DFT results

Task: estimate the optB88-vdW//r2SCAN+rVV10 result for the reaction MoO2Cl2 → MoO2Cl* + Cl* at a full inhibitor layer of aniline (bound by aniline + OH* → C6H6N* + H2O; 4.2 per nm²) on OH-terminated amorphous HfO2 (6.7 OH nm⁻²) (lateral cell area: 1.19 nm²) (remark: not checked against measurements; in the adsorbed product the ligand only bridges to the surface; one patch of a glass that a learned potential made).
Answer: reaction energy with the products still adsorbed, referenced to the separated reactants 0.32 eV

Q: What does r2SCAN+rVV10 give for the reaction MoO2Cl2 → MoOCl2* + O* at a full inhibitor layer of aniline (bound by aniline → C6H6N* + H*; 4.5 per nm²) on clean C54-TiSi2(001) (lateral cell area: 1.57 nm²) (remark: not checked against measurements; the slab has a lower form)?
A: The reaction energy with the products still adsorbed, referenced to the separated reactants is -1.13 eV.

Task: estimate the rev-vdW-DF2 result for the elementary step CH3NH* + * → CH3* + NH* on Al-terminated Al3Ta(110) (remark: this method missed its lab check; the program warned about an electronic state).
Answer: forward activation barrier from the adsorbed reactant 2.06 eV

Task: estimate the rev-vdW-DF2 with spin-orbit coupling result for a 4-layer stack of InSe in AbbA BccB CbbC AccA stacking (stacking written from the bottom layer up, anion sites capitalized) (remark: not checked against measurements).
Answer: valence-band maximum (VBM) energy referenced to the upper vacuum level, at a fraction 0.15 of the path from Γ to K -5.614 eV, VBM weight on layer 1 from the bottom 16 %, VBM weight on layer 2 from the bottom 34 %, VBM weight on layer 3 from the bottom 34 %, VBM weight on layer 4 from the bottom 16 % and CBM energy at the Γ point referenced to the top-surface vacuum level -5.024 eV

Task: estimate the transition-state theory on CCSD(T)//PBE0-D3(BJ) result for the gas-phase reaction Si3H8 + NH3 → SiH2(SiH3)(NH2) + SiH4 (remark: not checked against measurements; the barrier from the reactants' complex may be much higher).
Answer: log10 of the rate per molecule in s⁻¹ at a co-reactant partial pressure of 100 Pa and 200 °C -15.2, log10 of the rate per molecule in s⁻¹ at a co-reactant partial pressure of 100 Pa and 300 °C -12.1 and log10 of the rate per molecule in s⁻¹ at a co-reactant partial pressure of 100 Pa and 400 °C -9.8

Q: What does r2SCAN+rVV10 give for the reaction Al(iBu)3 → AlC8H18* + C4H9* (Al(iBu)3 = triisobutylaluminium) on OH-terminated amorphous SiO2 (4.1 OH nm⁻²) (lateral cell area: 1.45 nm²) (remark: not checked against measurements; one patch of a glass that a learned potential made; the slab has a lower form)?
A: The reaction energy to the adsorbed products relative to the separated reactants (annealed surface) is -1.97 eV.

Q: What does r2SCAN-D4//rev-vdW-DF2 give for crystalline AsI3 (crystalline molecular solid, R-3 symmetry, primitive-cell Z = 2) (remark: the same calculation in rev-vdW-DF2 missed its lab check on differences between like compounds; the crystal's bond lengths may be wrong, to judge by measurements; the molecule's bonding changes as it leaves the crystal)?
A: The E_sub (no ZPE or thermal corrections) is 80.5 kJ/mol, the enthalpy of sublimation at 298 K is 75.7 kJ/mol and the static sublimation energy (D4 dispersion term only) is 42.1 kJ/mol.

Task: estimate the HSE06 result for Y/Ta co-substituted Pca2₁ ZrO2 (Y on 6.25% of cation sites, Ta on 6.25% of cation sites) (fully relaxed, single Zr28Y2Ta2O64 SQS) (remark: not checked against measurements).
Answer: a-axis lattice parameter 5.273 angstrom, lattice parameter b 5.066 angstrom and cell length c 5.092 angstrom

Task: estimate the r2SCAN-D4//ωB97X-D3(BJ) result for the gas-phase dissociative electron attachment e⁻ + SiF2(OtBu) → SiF2⁻ + OtBu (remark: not checked against measurements).
Answer: Eth (thermochemical, 0 K) 2.60 eV

Q: What does r2SCAN give for monoclinic Hf0.5Zr0.5O2 (P21/c) (epitaxially strained to the (011) plane of the polar phase at -3% biaxial strain, in its own lowest-energy orientation, single Hf16Zr16O64 SQS) (remark: not checked against measurements)?
A: The shortest edge length of the pseudo-cubic unit cell is 5.109 angstrom, the median of the three pseudocubic lattice parameters is 5.165 angstrom and the maximum pseudocubic lattice parameter is 5.399 angstrom.

Q: What does PBE0-D3(BJ)/SMD//B3LYP-D4 give for the wet-etch step in which aqueous HF and H3O⁺ together break the Si-N bond of SiH2(NH2)-NHSiH3 (a cluster representing high-hydrogen-content nitride or polysilazane) (1 M pre-complexed etchant, +3 explicit H2O, associative route) (remark: this method missed its lab check)?
A: The ΔG for forming the fourth intermediate, an adduct, from the isolated reactants at 25 °C is -72.8 kJ/mol and the product-complex free energy at 25 °C, referenced to the free reactants is -106.3 kJ/mol.

Task: estimate the scalar-relativistic r2SCAN result for an isolated pair of neutral N and Sn atoms (lowest electronic state found, positive if the Sn end is positive).
Answer: dipole at 0.45 Å internuclear separation 3.16 D, dipole at 0.5 Å internuclear separation 2.60 D, dipole at 0.6 Å internuclear separation 2.55 D, dipole at 0.7 Å internuclear separation 2.74 D, dipole at 0.8 Å internuclear separation -1.43 D and dipole at 0.9 Å internuclear separation -1.04 D

Task: estimate the optB88-vdW//r2SCAN+rVV10 result for bis(cyclopentadienyl)ruthenium adsorbed on a full inhibitor layer of butanal (bound by butanal → C4H7O* + ½ H2; 5.6 per nm²) on bare TiN(100) surface (lateral cell area: 1.78 nm²) (remark: not checked against measurements).
Answer: molecular E_ads, negative for exothermic adsorption -0.78 eV

Task: estimate the r2SCAN+rVV10 result for polar orthorhombic (Pca21) HfO2 with Al on 3.12% of the cation sites and F on 1.56% of the anion sites (zero stress, single Hf31AlO63F SQS, homogeneous polarization switching via Pbcm, O ions crossing the cation planes).
Answer: average relative displacement of anions and cations on polarization reversal 0.717 angstrom and effective charge per anion over the polarization reversal path -2.01 e

Q: What does HSE06 give for a regular O atom (as a self-trapping site) near the interface of amorphous HfO2 on amorphous In3GaZn2O8 (2-coordinated site (all Hf) in amorphous HfO2, 5.3 Å away from interface 2) (remark: one site in one model; shallow levels aren't counted; the carrier is trapped on other atoms nearby)?
A: The most stable defect charge state with the Fermi energy at the amorphous In3GaZn2O8 valence-band edge is 1 e and the thermodynamically stable charge state for EF at the a-In3GaZn2O8 CBM is 0.00 e.

Q: What does PBE0-D3(BJ) give for gaseous WBr?
A: The dipole moment is 3.19 D, the ε_HOMO is -5.95 eV, the calculated HOMO–LUMO gap is 3.27 eV, the zero point energy is 1.5 kJ/mol, the standard molar entropy S°_m(298 K) is 278 J/(mol K) and the harmonic ν̃ of the most intense IR band is 258 cm⁻¹.

Task: estimate the HSE06 on r2SCAN geometries result for a Ga atom (bonded to 4 O; 3.48 Å from the defect) at an O vacancy holding one H (charge -1; as H on metal; the missing O was bonded to 3 In; nearest metals In at 1.7 Å, In at 1.9 Å, In at 2.4 Å, Ga at 3.4 Å and In at 3.4 Å) in a-In-Ga-O (cation ratio In:Ga = 1:1) (remark: such values missed their lab check; a learned potential made the glass; metals trap two of the electrons, and in HSE06 such forms are almost never as stable as charge +1).
Answer: nuclear quadrupole coupling constant C_Q of ⁷¹Ga 22.4 MHz

Task: estimate the ωB97X-D3(BJ) result for gaseous WBr4 (name: tungsten tetrabromide).
Answer: center-to-ligand W-Br separation 2.379 angstrom, smallest Br–W–Br bond angle 109 deg and max. bond angle Br-W-Br 110 deg

Task: estimate the r2SCAN with HSE06 band edges result for P replacing Al (P_Al) in Al7GaN8 (space group No. 8) (ordered alloy, 4-fold N-coordinated 4b site, mean host bond length 1.89 Å, optimal growth conditions for incorporation on this site, μ(P) = -0.78 eV and μ(Al) = -2.23 eV with respect to the elements) (remark: an unsure finite-size correction; not checked against measurements).
Answer: defect formation energy at the valence band maximum (q = -3) 19.74 eV and defect formation energy at the valence band maximum (q = -4) 25.17 eV

Task: estimate the r2SCAN+rVV10 on rescaled rev-vdW-DF2 geometries result for substitutional Cu on one Sc site 4.8 Å below the Sc-terminated ScSi(010) surface (axes c < a < b, Cu relaxes off the site) (remark: the same calculation in rev-vdW-DF2 missed its lab check on pure metals; run without spin, though it may be magnetic).
Answer: E_f(Cu_Sc) with respect to solid Cu and Sc 2.88 eV

Q: What does PBEsol give for the 16-formula-unit anatase TiO2 cell containing 1 substitutional Ba_Ti and 2 interstitial H_i (lowest-energy arrangement identified, zero stress, space group C2, ideal anatase setting with a ≤ b, monodomain, clamped (constant-strain) response at 0 K) (remark: the same calculation in r2SCAN+rVV10 missed its lab check)?
A: The dielectric constant along b between fields of ±1 MV/cm is 44.3, the electric-field-induced polarisation at 1 MV/cm along the stiffer of +b and −b is 3.82 μC/cm2, the energy stored per unit volume in a 1 MV/cm field along the stiffer of the ±b directions is 1.90 J/cm³, the induced polarisation along the b axis at 1 MV/cm (softer polarity) is 3.84 μC/cm2 and the ESD at 1 MV/cm along b (softer bias polarity) is 1.91 J/cm³.

Q: What does PBEsol give for the metal-to-metal interface of fcc Ir(111) with an interfacial H dose of 12.1 × 10¹⁴ at/cm² (bottom-to-top order, close-packed directions parallel, both leads aligned) (remark: the same calculation in r2SCAN missed its lab check; an idealized interface)?
A: The work of separation at the weakest cut is 3.92 J/m2.

Q: What does binary-encounter-Bethe (BEB) theory on Hartree-Fock orbitals with an ωB97M-V threshold give for gaseous SnCl4(OMe2) (name: tetrachloro(dimethyl ether)tin) (remark: not checked against measurements)?
A: The total cross section for ionization by electron impact at 100 eV is 21.3 Å², the total cross section for ionization by electron impact at 200 eV is 16.7 Å², the total cross section for ionization by electron impact at 500 eV is 9.73 Å² and the total cross section for ionization by electron impact at 1000 eV is 5.87 Å².

Task: estimate the r2SCAN+rVV10 result for the reaction Si-Si + HF → Si-F + H-Si of one molecule with one Si-Si bond in hydrogenated amorphous silicon carbide (SiC:H) with 42% H (modelled as Si40C44H60) (at one 2.4 Å bond picked for a low transition state, with the attacked Si bonded to 3 C and 1 Si, and the leaving Si to 3 C and 1 Si at angles of 96°, 101° and 118° to the bond, in the product) (remark: the glass is a bond-switching model).
Answer: distance of the leaving Si from the Si under attack 3.65 angstrom, Si(attacked)–F(molecule) distance 1.63 angstrom, separation between the incoming molecule's F and the transferred H 4.16 angstrom and distance between the leaving-group silicon and the transferring hydrogen 1.48 angstrom